r²SCAN run on CuScSe₂ (P3m1), neutral vacant Se site (VSe) finished: change in net magnetic moment per vacancy = 0.00 Bohr magnetons
r²SCAN run on LiAgZn₆ (Pmm2), neutral vacant Zn site (VZn) finished: change in net magnetic moment per vacancy = 0.00 Bohr magnetons
r2SCAN+rVV10 run on HgSnSe (Cmme), neutral vacant Sn site (VSn) finished: change in net magnetic moment per vacancy = 0.00 Bohr magnetons
HSE06+D3 run on Sr₃Bi₂Se₆ (Cmcm), neutral vacant Se site (VSe) finished: change in net magnetic moment per vacancy = 0.00 Bohr magnetons
r2SCAN+rVV10 run on CdZn₄Se₄S (Imm2), neutral vacant Zn site (VZn) finished: change in net magnetic moment per vacancy = 0.80 Bohr magnetons
r²SCAN run on TiSnO₄ (Cmmm), neutral vacant O site (VO) finished: change in net magnetic moment per vacancy = 0.00 Bohr magnetons
r²SCAN run on Sc₂GeTe₄ (R-3m), neutral vacant Te site (VTe) finished: change in net magnetic moment per vacancy = 0.00 Bohr magnetons
r2SCAN+rVV10 run on Pb₄SnTe₅ (R-3m), neutral vacant Pb site (VPb) finished: change in net magnetic moment per vacancy = 0.00 Bohr magnetons
r²SCAN run on Pb₂TeO₅ (C2/c), neutral vacant Pb site (VPb) finished: change in net magnetic moment per vacancy = 0.00 Bohr magnetons
r²SCAN run on Sr₃Ag₄Si₄ (Immm), neutral vacant Sr site (VSr) finished: change in net magnetic moment per vacancy = 0.00 Bohr magnetons
r²SCAN run on PbTi2O6 (Pbcn), neutral O vacancy finished: change in net magnetic moment per vacancy = 0.00 Bohr magnetons
r2SCAN+rVV10 run on AgIn3As2Se2 (P-4m2), neutral Ag vacancy finished: change in net magnetic moment per vacancy = 0.00 Bohr magnetons
r2SCAN+rVV10 run on Cs₂HgTe (Fm-3m), neutral vacant Te site (VTe) finished: change in net magnetic moment per vacancy = 0.00 Bohr magnetons
r²SCAN run on AgCdGaTe₃ (Cm), neutral vacant Ag site (VAg) finished: change in net magnetic moment per vacancy = 0.00 Bohr magnetons
r²SCAN run on SrCa₃Ti₄O₁₂ (Pm), neutral vacant Ti site (VTi) finished: change in net magnetic moment per vacancy = 0.00 Bohr magnetons
r²SCAN run on La4Ti3O12 (R-3), neutral O vacancy finished: change in net magnetic moment per vacancy = 0.00 Bohr magnetons